Calculated properties

Ge₂STe (Pm, No. 6), +3% shear strain between [001] and [010] by DFT-PBEsol → energy relative to the unstrained cell 0.697 meV/atom, shear stress 0.308 GPa
SiGe (Pmna, No. 53), -3% biaxial strain in the (001) plane by PET-MAD-S 1.6 (machine-learned potential) → energy relative to the unstrained cell 16.70 meV/atom, mean in-plane stress, positive in tension -4.368 GPa
Mg₂Zn₂TeSe₃ (Fmm2, No. 42), +0.75% biaxial strain in the (001) plane by SevenNet-0 (machine-learned potential) → energy relative to the unstrained cell 0.464 meV/atom, mean in-plane stress, positive in tension 0.369 GPa
Ba2TiSnO6 (Amm2), +2.4% uniaxial strain along [100] by rigid-ion Morse (force field) (remark: doubtful) → energy relative to the unstrained cell 4.031 meV/atom, uniaxial stress, positive in tension 3.888 GPa
beta-Si₃N₄, -2.4% biaxial strain in the (0001) plane by DFT-PBEsol → energy relative to the unstrained cell 20.97 meV/atom, mean in-plane stress, positive in tension -13.63 GPa
Sn4S7Se (P3m1), -1.2% biaxial strain in the (0001) plane by PET-MAD-S 1.6+D3(BJ) (machine-learned potential) → energy relative to the unstrained cell 3.435 meV/atom, mean in-plane stress, positive in tension -2.006 GPa
InAl₃P₄ (P3m1, No. 156), +3% biaxial strain in the (11-20) plane by GFN1-xTB (tight binding) → energy relative to the unstrained cell 16.57 meV/atom, mean in-plane stress, positive in tension 3.820 GPa
MgS (P3m1, No. 156), +1% biaxial strain in the (0001) plane by PET-OMat-S+D3(BJ) (machine-learned potential) → energy relative to the unstrained cell 1.412 meV/atom, mean in-plane stress, positive in tension 0.979 GPa
TiPb₂S₆ (P-3m1, No. 164), +1.5% biaxial strain in the (0001) plane by PET-OMAD-S+D3(BJ) (machine-learned potential) → energy relative to the unstrained cell 3.676 meV/atom, mean in-plane stress, positive in tension 1.823 GPa
ZnSiN₂ (P3m1, No. 156), +0.75% shear strain between [11-20] and [1-100] by PET-MAD-S 1.6 (machine-learned potential) → energy relative to the unstrained cell 0.186 meV/atom, shear stress 0.789 GPa
Mg₂Zn₃O₅ (Imm2, No. 44), -1% uniaxial strain along [100] by rigid-ion Morse (force field) → energy relative to the unstrained cell 0.352 meV/atom, uniaxial stress, positive in tension -0.965 GPa
InGaAl2Sb4 (Pm), -1.5% uniaxial strain along [001], other dimensions held by DFT-PBEsol → energy relative to the unstrained cell 2.016 meV/atom, uniaxial stress, positive in tension -1.395 GPa
FeSe (P63/mmc), +0.75% uniaxial strain along [1-100] by CHGNet 0.3.0 (machine-learned potential) → energy relative to the unstrained cell 0.236 meV/atom, uniaxial stress, positive in tension 0.825 GPa
WCu₅ (P6₃22, No. 182), +1.8% shear strain between [1-100] and [11-20] by EAM (force field) → energy relative to the unstrained cell -11.07 meV/atom, shear stress -3.726 GPa
NaSn₂As₂ (R-3m, No. 166), +2.4% uniaxial strain along [1-100], other dimensions held by PET-OMAD-S (machine-learned potential) → energy relative to the unstrained cell 3.390 meV/atom, uniaxial stress, positive in tension 1.702 GPa
NiSi (Pmmn, No. 59), +0.5% uniaxial strain along [010] by PET-OMat-S (machine-learned potential) → energy relative to the unstrained cell 0.030 meV/atom, uniaxial stress, positive in tension 0.430 GPa
Be₁₂Ta (I4/mmm, No. 139), +4.5% biaxial strain in the (100) plane by CHGNet 0.3.0 (machine-learned potential) → energy relative to the unstrained cell 18.82 meV/atom, mean in-plane stress, positive in tension 7.530 GPa
hexagonal close-packed Zr, +3.38% shear strain between [0001] and [1-100] by CHGNet 0.3.0 (machine-learned potential) → energy relative to the unstrained cell 0.690 meV/atom, shear stress 0.291 GPa
antifluorite Li₂Te, +2.25% uniaxial strain along [001] by DFT-PBE → energy relative to the unstrained cell 1.320 meV/atom, uniaxial stress, positive in tension 0.878 GPa
NaLiCo₂O₄ (Pmm2, No. 25), -2.4% uniaxial strain along [001] by DFT-PBEsol → energy relative to the unstrained cell 1.075 meV/atom, uniaxial stress, positive in tension -0.997 GPa
TaV₂MoCN₃ (P3m1, No. 156), +2.4% biaxial strain in the (0001) plane by DFT-PBEsol (remark: doubtful: it includes the strain energy of another functional's geometry) → energy relative to the unstrained cell 38.12 meV/atom
Cd₄Se₃Te (P3m1, No. 156), +1.5% uniaxial strain along [0001] by PET-OMat-S+D3(BJ) (machine-learned potential) → energy relative to the unstrained cell 1.165 meV/atom, uniaxial stress, positive in tension 0.837 GPa
Mo₄STe₇ (Pm, No. 6), +1.2% shear strain between [100] and [001] by rev-vdW-DF2 → energy relative to the unstrained cell 0.201 meV/atom, shear stress 0.224 GPa
InSbTe₃, freestanding sheet, -1% biaxial strain in its plane by SevenNet-l3i5 (machine-learned potential) → energy relative to the unstrained cell 1.138 meV/atom, mean in-plane stress, positive in tension -0.573 N/m
Sc₂InAl₃N₆ (Amm2, No. 38), +2% biaxial strain in the (001) plane, other dimensions held by PET-OMAD-S (machine-learned potential) → energy relative to the unstrained cell 11.32 meV/atom, mean in-plane stress, positive in tension 8.436 GPa
SbVN₂Cl₂, freestanding sheet, -1.6% biaxial strain in its plane by CHGNet 0.3.0 (machine-learned potential) → energy relative to the unstrained cell 2.138 meV/atom, mean in-plane stress, positive in tension -0.677 N/m
Ga₂TeSe (P6₃mc, No. 186), +3% biaxial strain in the (0001) plane, other dimensions held by DFT (LDA) → energy relative to the unstrained cell 14.25 meV/atom, mean in-plane stress, positive in tension 2.811 GPa
Ti₉Nb (P-6m2, No. 187), -3% uniaxial strain along [0001] by GFN1-xTB (tight binding) → energy relative to the unstrained cell 8.517 meV/atom, uniaxial stress, positive in tension -5.806 GPa
wurtzite ZnO (P63mc), +1.6% uniaxial strain along [1-100] by Tersoff (force field) → energy relative to the unstrained cell 1.098 meV/atom, uniaxial stress, positive in tension 1.749 GPa
GeSi₈C (Imm2, No. 44), +3.38% shear strain between [010] and [100] by DFT-PBE → energy relative to the unstrained cell 3.211 meV/atom, shear stress 1.689 GPa
Si4C3Ge (Pm), +1% biaxial strain in the (001) plane by PET-MAD-S 1.6 (machine-learned potential) → energy relative to the unstrained cell 2.998 meV/atom, mean in-plane stress, positive in tension 3.727 GPa
SnGe₇ (Cm, No. 8), +1% biaxial strain in the (001) plane by CHGNet 0.3.0 (machine-learned potential) → energy relative to the unstrained cell 0.326 meV/atom, mean in-plane stress, positive in tension 0.181 GPa